Computed values

At the DFT (r2SCAN) level, Hf$_{2}$TiC$_{2}$(010) surface [C2/m] (remark: on (010), next to Hf) shows a r2SCAN E$_{act}$ for H$_{2}$O_ads dissociation of 0.04 eV and an E$_{TS}$ for H$_{2}$O dissociation in r2SCAN of -0.72 eV.

At the DFT (r2SCAN) level, NbMo$_{7}$(100) surface [P4/mmm] (remark: on the NbMo3 side of (100), O next to Mo and Nb, H to Mo) shows a r2SCAN E$_{act}$ for H$_{2}$O_ads dissociation of 0.44 eV and an E$_{TS}$ for H$_{2}$O dissociation in r2SCAN of -0.39 eV.

At the DFT (r2SCAN) level, the (001) surface of HfNbC2 [P4/nmm] (remark: on (001), O next to Nb, H to C and Nb) shows a r2SCAN E$_{act}$ for H$_{2}$O_ads dissociation of 0.59 eV and an E$_{TS}$ for H$_{2}$O dissociation in r2SCAN of -0.01 eV.

According to DFT (r2SCAN), Cu3Au-type Mn$_{3}$Sb(111) surface (remark: on (111), next to Mn) has a r2SCAN E$_{act}$ for H$_{2}$O_ads dissociation of 0.70 eV, an E$_{a}$(H$_{2}$O(g) dissociative adsorption, r2SCAN) of 0.33 eV, an energy of dissociatively adsorbed H$_{2}$O with adjacent fragments, using the r²SCAN functional of -2.07 eV and an E$_{TS}$ for H$_{2}$O dissociation in r2SCAN of 0.33 eV.

According to DFT (r2SCAN), MnN(001) surface [P4] (remark: on the second side of (001), O next to Mn, H to Mn and N) has a r2SCAN E$_{act}$ for H$_{2}$O_ads dissociation of 0.19 eV and an E$_{TS}$ for H$_{2}$O dissociation in r2SCAN of -0.28 eV.

According to DFT (r2SCAN), Ni$_{3}$Be$_{2}$(001) surface [I4/mmm] (remark: on the first side of (001), nearest to Ni) has a r2SCAN E$_{act}$ for H$_{2}$O_ads dissociation of 0.45 eV, an E$_{TS}$ for H$_{2}$O dissociation in r2SCAN of -0.09 eV and an energy of dissociatively adsorbed H$_{2}$O with adjacent fragments, using the r²SCAN functional of -1.17 eV.

According to DFT (r2SCAN), CuNiO$_{2}$(01$\bar{1}$2) surface [R$\bar{3}$m] (remark: on (01−12), O next to Ni, H to Ni and O) has a r2SCAN E$_{act}$ for H$_{2}$O_ads dissociation of 0.37 eV and an E$_{TS}$ for H$_{2}$O dissociation in r2SCAN of -0.21 eV.

According to DFT (r2SCAN), Pb$_{2}$MgZn$_{7}$Sn$_{2}$O$_{8}$(001) surface [P1] (remark: on the ZnO side of (001), O next to Zn, H to O) has a r2SCAN E$_{act}$ for H$_{2}$O_ads dissociation of 0.26 eV, an energy of dissociatively adsorbed H$_{2}$O with adjacent fragments, using the r²SCAN functional of -1.15 eV and an E$_{TS}$ for H$_{2}$O dissociation in r2SCAN of -0.87 eV.

According to DFT (r2SCAN), the (130) surface of Pt2CuB [Cmcm] (remark: on (130), O next to B, H to Pt) has a r2SCAN E$_{act}$ for H$_{2}$O_ads dissociation of 0.30 eV and an E$_{TS}$ for H$_{2}$O dissociation in r2SCAN of -0.21 eV.

According to DFT (r2SCAN), the (001) surface of CaCoPt4AuSn [Pmmn] (remark: on (001), O next to Ca, H to Ca and Pt) has a r2SCAN E$_{act}$ for H$_{2}$O_ads dissociation of 0.41 eV and an E$_{TS}$ for H$_{2}$O dissociation in r2SCAN of -0.37 eV.

At the DFT (r2SCAN) level, Cu$_{3}$Ga$_{4}$Se$_{8}$(101) surface [P$\bar{4}$] (remark: on the Se side of (101), O next to Ga, H to Se) shows a r2SCAN E$_{act}$ for H$_{2}$O_ads dissociation of 0.62 eV, an E$_{TS}$ for H$_{2}$O dissociation in r2SCAN of -0.47 eV and an energy of dissociatively adsorbed H$_{2}$O with adjacent fragments, using the r²SCAN functional of -0.48 eV.

According to DFT (r2SCAN), CuBe$_{3}$(0001) surface [R3m] (remark: on the first side of (0001), next to Be) has a r2SCAN E$_{act}$ for H$_{2}$O_ads dissociation of 0.41 eV, an E$_{TS}$ for H$_{2}$O dissociation in r2SCAN of -0.25 eV and an energy of dissociatively adsorbed H$_{2}$O with adjacent fragments, using the r²SCAN functional of -2.93 eV.

According to DFT (r2SCAN), the (0001) surface of Ta6Au5C4 [P-3m1] (remark: on (0001), next to Au) has a r2SCAN E$_{act}$ for H$_{2}$O_ads dissociation of 1.49 eV, an E$_{a}$(H$_{2}$O(g) dissociative adsorption, r2SCAN) of 1.20 eV, an energy of dissociatively adsorbed H$_{2}$O with adjacent fragments, using the r²SCAN functional of 0.63 eV and an E$_{TS}$ for H$_{2}$O dissociation in r2SCAN of 1.20 eV.

According to DFT (r2SCAN), Rh$_{2}$Ir$_{3}$(105) surface [I4/mmm] (remark: on (105), next to Ir) has a r2SCAN E$_{act}$ for H$_{2}$O_ads dissociation of 0.72 eV, an E$_{a}$(H$_{2}$O(g) dissociative adsorption, r2SCAN) of 0.30 eV, an energy of dissociatively adsorbed H$_{2}$O with adjacent fragments, using the r²SCAN functional of -0.26 eV and an E$_{TS}$ for H$_{2}$O dissociation in r2SCAN of 0.3 eV.

At the DFT (r2SCAN) level, α-Sr$_{2}$VO$_{4}$(001) surface [I4/mmm] (remark: on (001), O next to Sr, H to O and Sr) shows a r2SCAN E$_{act}$ for H$_{2}$O_ads dissociation of 0.05 eV and an E$_{TS}$ for H$_{2}$O dissociation in r2SCAN of -0.78 eV.

According to DFT (r2SCAN), Nb$_{4}$MoC$_{5}$(310) surface [I4/m] (remark: on (310), O next to Nb, H to C and Nb) has a r2SCAN E$_{act}$ for H$_{2}$O_ads dissociation of 0.39 eV and an E$_{TS}$ for H$_{2}$O dissociation in r2SCAN of -0.19 eV.

At the DFT (r2SCAN) level, V$_{5}$S$_{8}$(20$\bar{1}$) surface [C2/m] (remark: on (20−1), O next to V, H to S) shows a r2SCAN E$_{act}$ for H$_{2}$O_ads dissociation of 1.13 eV, an E$_{a}$(H$_{2}$O(g) dissociative adsorption, r2SCAN) of 0.40 eV, an energy of dissociatively adsorbed H$_{2}$O with adjacent fragments, using the r²SCAN functional of -0.04 eV and an E$_{TS}$ for H$_{2}$O dissociation in r2SCAN of 0.4 eV.

At the DFT (r2SCAN) level, Nb$_{6}$AgBi(100) surface [Pm$\bar{3}$] (remark: on the Nb side of (100), nearest to Nb) shows a r2SCAN E$_{act}$ for H$_{2}$O_ads dissociation of 0.21 eV and an E$_{TS}$ for H$_{2}$O dissociation in r2SCAN of -0.63 eV.

At the DFT (r2SCAN) level, the (10-10) surface of NaPt2Cu3 [P6/mmm] (remark: on the NaCu side of (10−10), O next to Cu and Na, H to Na and Pt) shows a r2SCAN E$_{act}$ for H$_{2}$O_ads dissociation of 0.22 eV and an E$_{TS}$ for H$_{2}$O dissociation in r2SCAN of -0.29 eV.

According to DFT (r2SCAN), W$_{7}$ReSi$_{4}$(001) surface [P4/mmm] (remark: on the second side of (001), nearest to Si) has a r2SCAN E$_{act}$ for H$_{2}$O_ads dissociation of 0.12 eV and an E$_{TS}$ for H$_{2}$O dissociation in r2SCAN of -0.53 eV.

According to DFT (r2SCAN), TiW$_{2}$Au(001) surface [P4$_{2}$/mmc] (remark: on (001), next to Ti) has a r2SCAN E$_{act}$ for H$_{2}$O_ads dissociation of 0.35 eV and an E$_{TS}$ for H$_{2}$O dissociation in r2SCAN of -0.74 eV.

According to DFT (r2SCAN), Tl$_{13}$Sb$_{5}$O$_{2}$(001) surface [P$\bar{1}$] (remark: on the second side of (001), nearest to O and Tl) has a r2SCAN E$_{act}$ for H$_{2}$O_ads dissociation of 0.32 eV and an E$_{TS}$ for H$_{2}$O dissociation in r2SCAN of -0.26 eV.

At the DFT (r2SCAN) level, Ti$_{6}$N$_{7}$(0001) surface [P$\bar{3}$m1] (remark: on (0001), O next to Ti, H to N and Ti) shows a r2SCAN E$_{act}$ for H$_{2}$O_ads dissociation of 0.11 eV.

At the DFT (r2SCAN) level, Na$_{2}$P(0001) surface [P$\bar{6}$m2] (remark: on the first side of (0001), O next to Na, H to Na and P) shows a r2SCAN E$_{act}$ for H$_{2}$O_ads dissociation of 0.22 eV and an E$_{TS}$ for H$_{2}$O dissociation in r2SCAN of -0.67 eV.

At the DFT (r2SCAN) level, the (0001) surface of V4Au2C3 [P-6m2] (remark: on the second side of (0001), next to Au) shows a r2SCAN E$_{act}$ for H$_{2}$O_ads dissociation of 2.02 eV, an E$_{a}$(H$_{2}$O(g) dissociative adsorption, r2SCAN) of 1.79 eV, an energy of dissociatively adsorbed H$_{2}$O with adjacent fragments, using the r²SCAN functional of 1.42 eV and an E$_{TS}$ for H$_{2}$O dissociation in r2SCAN of 1.79 eV.

At the DFT (r2SCAN) level, CsHg$_{4}$(103) surface [I4/mmm] (remark: on (103), next to Cs and Hg) shows a r2SCAN E$_{act}$ for H$_{2}$O_ads dissociation of 1.35 eV, an E$_{a}$(H$_{2}$O(g) dissociative adsorption, r2SCAN) of 0.92 eV and an E$_{TS}$ for H$_{2}$O dissociation in r2SCAN of 0.92 eV.

According to DFT (r2SCAN), Sc$_{5}$Se$_{6}$S$_{2}$(01$\bar{1}$2) surface [R$\bar{3}$m] (remark: on the Sc3Se4 side of (01−12), O next to Sc, H to Se) has a r2SCAN E$_{act}$ for H$_{2}$O_ads dissociation of 0.87 eV, an energy of dissociatively adsorbed H$_{2}$O with adjacent fragments, using the r²SCAN functional of -0.42 eV and an E$_{TS}$ for H$_{2}$O dissociation in r2SCAN of -0.1 eV.

At the DFT (r2SCAN) level, Cu$_{4}$Ge(121) surface [I4/m] (remark: on (121), next to Cu) shows a r2SCAN E$_{act}$ for H$_{2}$O_ads dissociation of 1.22 eV, an E$_{a}$(H$_{2}$O(g) dissociative adsorption, r2SCAN) of 0.89 eV, an energy of dissociatively adsorbed H$_{2}$O with adjacent fragments, using the r²SCAN functional of -0.42 eV and an E$_{TS}$ for H$_{2}$O dissociation in r2SCAN of 0.89 eV.

According to DFT (r2SCAN), Ti$_{2}$ZnN(010) surface [Cmcm] (remark: on (010), next to Ti and Zn) has a r2SCAN E$_{act}$ for H$_{2}$O_ads dissociation of 0.51 eV, an E$_{a}$(H$_{2}$O(g) dissociative adsorption, r2SCAN) of 0.09 eV, an energy of dissociatively adsorbed H$_{2}$O with adjacent fragments, using the r²SCAN functional of -1.59 eV and an E$_{TS}$ for H$_{2}$O dissociation in r2SCAN of 0.09 eV.

At the DFT (r2SCAN) level, B19 WIr(100) surface [Pmma] (remark: on (100), O next to W, H to Ir and W) shows a r2SCAN E$_{act}$ for H$_{2}$O_ads dissociation of 0.45 eV, an E$_{TS}$ for H$_{2}$O dissociation in r2SCAN of -0.24 eV and an energy of dissociatively adsorbed H$_{2}$O with adjacent fragments, using the r²SCAN functional of -1.65 eV.

According to DFT (r2SCAN), Zr$_{4}$Pb$_{3}$C$_{2}$(0001) surface [P6$_{3}$/mmc] (remark: on (0001), next to Pb) has a r2SCAN E$_{act}$ for H$_{2}$O_ads dissociation of 1.72 eV, an E$_{a}$(H$_{2}$O(g) dissociative adsorption, r2SCAN) of 1.62 eV, an energy of dissociatively adsorbed H$_{2}$O with adjacent fragments, using the r²SCAN functional of 1.28 eV and an E$_{TS}$ for H$_{2}$O dissociation in r2SCAN of 1.62 eV.

At the DFT (r2SCAN) level, the (0001) surface of TaNb2AuC2S [R3m] (remark: on the Au side of (0001), next to Au) shows a r2SCAN E$_{act}$ for H$_{2}$O_ads dissociation of 1.63 eV, an E$_{a}$(H$_{2}$O(g) dissociative adsorption, r2SCAN) of 1.36 eV, an energy of dissociatively adsorbed H$_{2}$O with adjacent fragments, using the r²SCAN functional of 0.85 eV and an E$_{TS}$ for H$_{2}$O dissociation in r2SCAN of 1.36 eV.